W [Im-3m], randomly placed Cl atoms on W sites, 6.0 per 100 lattice sites
functional: PBEsol
remark: many defects may have changed form on relaxing
typical d_NN(Cl–Cl): 3.15 Å
typical nearest-neighbor distance from Cl to W: 2.41 Å
typical d_NN(W–W): 2.69 Å